First-principles data

Calculations on the reaction O-H* + (O)2MoCl3* → (O)3MoCl2* + HCl (later ligand exchange; following O-H* + MoCl5 → O-MoCl4* + HCl and then O-H* + O-MoCl4* → (O)2MoCl3* + HCl; the grafted Mo is bonded to two O of the surface) on amorphous SiO2 with a surface OH concentration of 4.1 per nm² (1.45 nm² cell) with RPBE//r²SCAN+rVV10 (remark: r2SCAN+rVV10 missed its lab check on barriers; one patch of a glass that a learned potential made) yield a forward reaction barrier, Ea,fwd of 0.94 eV, a reverse barrier from the adsorbed products of 0.08 eV and an overall energy barrier including desorption (largest rise from any state to a later one) of 0.94 eV.

Calculations on the reaction SiH2Cl* → SiHCl* + H* (decomposition of an adsorbed fragment; the group's H moves to a surface Si atom that is bonded to its site, and its Si atom bonds to a surface Si atom that is bonded to its site) at neighbouring atoms of two dimers in one row (Si-SiH2Cl and Si-Cl) on otherwise uncovered silicon (001) surface with 2×1 periodicity (2.36 nm² cell) with rev-vdW-DF2//r²SCAN+rVV10 (remark: r2SCAN+rVV10 missed its lab check on barriers; a bare dimer is flat rather than buckled in some state) yield a forward reaction barrier, Ea,fwd of 0.47 eV and a reverse activation energy of 0.57 eV.